DFT (PBEsol) predicts that CsRbCdSnCl6 in R3 has an average volume per atom of 30.2 Å³/atom.